We ran rev-vdW-DF2//r2SCAN+rVV10 on the reaction 1/2 Br2(g) → Br(surface) on initially bare Si(100), with buckled dimers (p(2×2)), after adsorbing 8.5 Br per nm² (1.18 nm² cell) (remark: r2SCAN+rVV10 missed its lab check on metals; a rebuilt layer, which a real surface needn't reach) and found that its average ΔE of reaction over the coverage range from zero to the present coverage is -1.83 eV and its average reaction energy from 6.8 per nm² to this coverage is -0.21 eV.